{"compound": "the reaction Ru(cymene)(chd)* + O* → Ru(cymene)* + cyclo[CH(O)CH2CH2CHCHCH]* on Ru(0001)", "system": "chd: 1,3-cyclohexadiene, cymene: p-cymene", "method": "optB88-vdW//rev-vdW-DF2", "remark": "the same calculation in rev-vdW-DF2 missed its lab check; the path may rise further; the barrier may be too low, as DFT didn't follow the whole path; only an estimate, as no saddle converged", "Ea relative to separately adsorbed reactants [eV]": 2.61}
{"compound": "the reaction CH3C(CH3)N* + O* → CH3C(CH2)N* + OH* on Mo(111)", "method": "rev-vdW-DF2", "remark": "this method missed its lab check", "Ea relative to separately adsorbed reactants [eV]": 0.79}